DFT results

formula & space group & functional & ρλ along the worst axis [×10⁻¹⁶ Ω m²] \\
\hline
Dy2CdGe2 & P4/mbm & r²SCAN & 41.0 \\
La2IrPd3Ge4 & P4mm & r²SCAN & 46.7 \\
Ba2In5Ga3 & P-4m2 & r²SCAN & 89.3 \\
NaCu4As2 & R-3m & r²SCAN & 514 \\